{"formula": "monoclinic ZrO2", "sg": "P21/c", "case": "Ge on Zr's site next to Ge on Zr's site, charge -1, spin 1/2, about C1 symmetry, nucleus: Ge with 3 O at 1.83 to 1.87 Å, part of the defect and with the most spin", "xc": "PBEsol on HSE06 geometries", "remark": "this charge is never the stable one", "⁷³Ge quadrupolar coupling constant [MHz]": 26.0, "spin-up minus spin-down electron count in the atom's Voronoi cell [electrons]": 0.423}
{"formula": "Ga-Zn-O in the amorphous phase (Ga:Zn at. ratio 1:2)", "case": "Zn atom (bonded to 4 O; 2.60 Å from the defect) at interstitial H (charge -1; as a hydroxyl; nearest metals Ga at 2.3 Å, Zn at 2.4 Å, Zn at 2.6 Å, Zn at 2.7 Å and Zn at 3.0 Å)", "xc": "DFT-r2SCAN", "remark": "such values missed their lab check; a learned potential made the glass; metals trap two of the electrons, and in HSE06 such forms are almost never as stable as charge +1; includes a lasting rearrangement of the glass", "nuclear quadrupole coupling constant C_Q of ⁶⁷Zn [MHz]": -26.8, "quadrupole asymmetry parameter η": 0.38}